Computed values

With HSE06 on r2SCAN geometries, we obtain for an In atom (bonded to 5 O; 3.50 Å from the defect) at interstitial H (charge -1; as H on metal; nearest metals Ga at 1.5 Å, Zn at 2.3 Å, Ga at 2.5 Å, Ga at 2.9 Å and Zn at 3.0 Å) in amorphous form of InGaZnO$_4$ (remark: such values missed their lab check, which had only other elements; a learned potential made the glass; the structure isn't a minimum in HSE06; usually not the lowest form at this charge) a ¹¹⁵In NQCC (C_Q) of 217 MHz.